According to r2SCAN+rVV10, the W/o-Hf0.5Zr0.5O2/W stack in short circuit ((001)-oriented Pca2_1 film, (110)-oriented metal) (8 cation layers thick, ordered cation sublattice, bcc W matched to the film's in-plane cell, single-domain model with abrupt interfaces, polarization taken relative to cubic fluorite, Ru-substituted first electrode plane at the top interface, polarization pointing toward that interface) (remark: not checked against measurements; an electrode reconstructed) has a ratio of the out-of-plane polarization in the middle of the film to that of the bulk of 114 %. According to r2SCAN+rVV10, a short-circuited TiN(111)/Hf0.5Zr0.5O2(001)/TiN(111) capacitor with a polar Pca2_1 film and N-terminated electrodes (8 cation planes thick, ordered alloy, rock-salt TiN strained to fit the film, abrupt single-domain model, polarization counted from cubic fluorite, with 1 O removed for each outermost cation at its top interface, polarized toward the top interface) (remark: not checked against measurements; an electrode reconstructed) has a ratio of the out-of-plane polarization in the middle of the film to that of the bulk of 82 %. At the r2SCAN+rVV10 level, a short-circuited RuO2(100)/Hf0.5Zr0.5O2(001)/RuO2(100) capacitor with a polar Pca2_1 film and O-terminated electrodes (8 cation planes thick, ordered alloy, rutile RuO2 strained to fit the film, abrupt single-domain model, polarization counted from cubic fluorite, with 1/2 O removed and 1/2 N added for each outermost cation at its top interface, polarized toward the top interface) (remark: not checked against measurements; an electrode reconstructed; the film became distorted at an interface) shows a ratio of the out-of-plane polarization in the middle of the film to that of the bulk of 56 %.